Calculated properties

Crystal; System; Method; Remark; Result
Si(100)-(2×1), with one H on each dimer atom; etch step (*Si)2(*SiH)Si(OH) + HF(g) → (*Si)(*SiH)SiF(OH) + *SiH (HF breaking the Si-Si back bond), 1.18 nm² cell; transition-state theory on RPBE//r2SCAN+rVV10; "r2SCAN+rVV10 missed its lab check on barriers; a lower path may exist"; "log10 of the reaction rate per free site in s⁻¹ from the gas phase at 1 Torr and 25 °C -23.1; log10 of the reaction rate per free site in s⁻¹ from the gas phase at 1 Torr and 250 °C -12.1; log10 of the reaction rate per free site in s⁻¹ from the gas phase at 1 Torr and 600 °C -6.2; log₁₀ of the surface reaction rate constant k (s⁻¹) from the adsorbed state at 25 °C -15.7"
SiO₂(101) surface (α-cristobalite) bearing 4.9 OH/nm² as single silanols; "reaction O-ZrCl3* + H2O → O-ZrCl2(OH)* + HCl (co-reactant's ligand exchange; following O-H* + ZrCl4 → O-ZrCl3* + HCl; the grafted Zr is bonded to one O and one OH of the surface), slab model with a 1.63 nm² lateral cell"; transition-state theory on ωB97M-V//r2SCAN+rVV10; "r2SCAN+rVV10 missed its lab check on barriers; the products lie above the transition state"; "log10 of the reaction rate per free site in s⁻¹ from the gas at 1 Torr and 200 °C 3.0; log10 of the reaction rate per free site in s⁻¹ from the gas at 1 Torr and 300 °C 3.0; log10 of the reaction rate per free site in s⁻¹ from the gas at 1 Torr and 400 °C 3.1; log10 k (s⁻¹) for barrier crossing from the adsorbed state, 100 °C 1.5; log10 k (s⁻¹) for barrier crossing from the adsorbed state, 200 °C 4.1; log10 k (s⁻¹) for barrier crossing from the adsorbed state, 300 °C 5.8"